Simulation summary

compound  symmetry  theory  formation energy [eV per atom]
VNbO2F3  P-1  PBE+U  -3.08